Simulation summary

When Y$_{5}$Sc$_{3}$O$_{4}$ (C2) is calculated with MS-PBEl, the formation energy per atom is -1.87 eV per atom. When TlPbI3 (I4/mcm) is calculated with r2SCAN, the formation energy per atom is -0.84 eV per atom.